DD-r²SCAN gives the F(O)–Hf(Al) complex in theta-Al2O3 (space group #12) (most stable configuration of each charge state) (remark: the supercell may bias an open shell's anisotropy; not checked against measurements) a biaxial strain coefficient of the formation energy ((001) plane, tensile strain positive) in charge state -1, Fermi energy at the valence-band maximum of -291 meV/% and a first derivative of the defect formation energy with respect to tensile strain, [100] uniaxial stress, q = -1, Fermi level pinned at the top of the valence band of -98 meV/%.
DFT (r2SCAN) gives the Sn(Hf)–Y(Hf) complex in baddeleyite-type HfO2 (most stable configuration of each charge state) (remark: the supercell may bias an open shell's anisotropy; not checked against measurements) a formation energy sensitivity to equibiaxial tensile strain in the (001) plane for the defect with charge 0, ∂E_form/∂ε of -101 meV/% and a dE_f/dε (uniaxial stress ∥ [100], tensile ε > 0, q = 0) of -31 meV/%.
DFT (r2SCAN) predicts that N on O's site next to N on O's site in MgO (space group Fm-3m) (in its lowest form at each charge) (remark: the supercell may bias an open shell's anisotropy; not checked against measurements) has a minimum dE_f/dε over defect orientations for biaxial tensile strain in the (001) plane, q = -1, EF at the VBM of -109 meV/%, a maximum dE_f/dε over defect orientations for biaxial tensile strain in the (001) plane, q = -1, EF at the VBM of -83 meV/%, a strain derivative of the defect formation energy for uniaxial stress along [110] (tensile strain positive), charge state -1, EF at the VBM, minimum over defect orientations of -84 meV/% and an upper limit over orientations of the formation energy vs. tensile strain slope, uniaxial stress along [110], charge -1, Fermi energy at the valence band edge of 5 meV/%.